DFT results

compound & symmetry & case & theory & remark & ΔE$_{f}$ [eV] & experimental value \\
\hline
tetragonal elemental tantalum & P4$_{2}$/mnm, #136 & neutral Vac$_{\mathrm{Ta}}$ defect, the lowest of the inequivalent Ta sites & PBEsol on rescaled r²SCAN geometries & not checked against measurements & 3.07 & Ta (bcc, Im-3m): vacancy formation energy = 2.7 eV \\
tetragonal moly disilicide & I4/mmm, #139 & neutral Vac$_{\mathrm{Si}}$ defect, removed Si referred to the pure element & PBEsol on rescaled r²SCAN geometries & not checked against measurements; vacancy energies converge slowly with the cell's size in this crystal & 2.59 & - \\
NbB2 & P6/mmm & neutral B vacancy, removed B referred to the pure element & r²SCAN+rVV10 on rescaled r²SCAN geometries & not checked against measurements; the real crystal is probably full of vacancies, unlike this ideal one & 0.22 & - \\